We ran r²SCAN+rVV10 on a vacuum-separated Hf0.5Zr0.5O2 (011) slab containing 7 cation planes and constructed from the nonpolar orthorhombic structure (space group Pbcn) (Miller indices referred to a 4.9 × 5.7 × 5.2 Å cell, alternating Hf and Zr planes, clean surface) (remark: not checked against measurements) and found that its effective co-ordination number of cation layer 7, counting inwards from the face whose vacuum level is higher is 4.5.